With GGA-PBEsol, we obtain for Nb3Pd4Si4 (Immm, no. 71) a cell volume per atom of 15.0 Å3/atom.

Calculations on Zn4GaAlO7 (P63/mmc, no. 194) with MACE-MPA-0 (machine-learned potential) yield a bulk modulus of 154 GPa.

With GGA-PBEsol, we obtain for In3AlN2Sb2 (Cm) an electronic DOS in a window of about ±0.2 eV centered on the Fermi energy of 0.349 states/eV per atom.

With r2SCAN meta-GGA, we obtain for La5Ag4Cd (P4/mmm) (+2% biaxial strain in the (001) plane, other dimensions held) a computed band gap of 0.00 eV.